DFT results

Ti2Pd3Ag (P4mm), Zn substituting for Ag, 1 in 4 / GGA-PBEsol / electronic DOS in a window of about ±0.4 eV centered on the Fermi energy 0.562 states/eV per atom
tetragonal ZrCuGe2 (P4/nmm), As_Ge center (4-fold site), 1 in 16 / GAM / electronic DOS in a window of about ±0.4 eV centered on the Fermi energy 0.302 states/eV per atom
tetragonal Fe2CoPt3 (P4/mmm), Ni_Fe center (site 2 of 2), 25% Ni / r²SCAN+rVV10 / electronic DOS in a window of about ±0.4 eV centered on the Fermi energy 0.777 states/eV per atom / spin polarization P close to the Fermi level -60.14 % / M_tot per cell 16.7 μB / max. atomic spin moment m_s 3.250 μB
trigonal Cr3N (P312), V_Cr⁰ center, 24-atom cell / r²SCAN+rVV10 / electronic DOS in a window of about ±0.4 eV centered on the Fermi energy 0.934 states/eV per atom
orthorhombic NbPt2 (Immm), Cd_Nb center, 1 in 9 / HSE06 / electronic DOS in a window of about ±0.4 eV centered on the Fermi energy 0.452 states/eV per atom
YRhAl4Ge2 (R-3m), neutral Ge vacancy, 32-atom cell / HSE06 / electronic DOS in a window of about ±0.4 eV centered on the Fermi energy 0.238 states/eV per atom
hexagonal Ru2B3 (P6_3/mmc), In_Ru center, 1 in 16 / SOGGA11 / electronic DOS in a window of about ±0.4 eV centered on the Fermi energy 0.248 states/eV per atom
monoclinic Zr3TiTe8 (C2/m), F_i⁰ center, 24-atom cell / vdW-DF3-opt2 / electronic DOS in a window of about ±0.4 eV centered on the Fermi energy 0.355 states/eV per atom
rock-salt titanium mononitride, La_Ti center, 1 in 27 / WC / electronic DOS in a window of about ±0.4 eV centered on the Fermi energy 0.402 states/eV per atom
monoclinic Nb2CrFe2Ru (C2/m) / vdW-DF-C09 / electronic DOS in a window of about ±0.4 eV centered on the Fermi energy 1.221 states/eV per atom / spin polarization P close to the Fermi level -8.16 % / max. atomic spin moment m_s 0.689 μB
monoclinic WNi4 (C2/m) / HISS / electronic DOS in a window of about ±0.4 eV centered on the Fermi energy 0.455 states/eV per atom
V2MoAl (Ama2) / r²SCAN / electronic DOS in a window of about ±0.4 eV centered on the Fermi energy 1.070 states/eV per atom
cubic NpB12 (neptunium dodecaboride) (Fm-3m) / HSE06 / electronic DOS in a window of about ±0.4 eV centered on the Fermi energy 0.095 states/eV per atom / spin polarization P close to the Fermi level -11.06 % / max. atomic spin moment m_s 2.937 μB
hexagonal Zr5Si4 (P6_3/mcm), V_Si⁰ center (8-fold site), 36-atom cell / HSE06 / electronic DOS in a window of about ±0.4 eV centered on the Fermi energy 0.408 states/eV per atom
Ba2CaPt7B2 (C2/m), neutral B vacancy, 36-atom cell / HSE06 / electronic DOS in a window of about ±0.4 eV centered on the Fermi energy 0.239 states/eV per atom
Ta2NbMoSe8 (P-6m2), neutral Mo-on-Ta antisite, 36-atom cell / rev-vdW-DF2 / electronic DOS in a window of about ±0.4 eV centered on the Fermi energy 0.536 states/eV per atom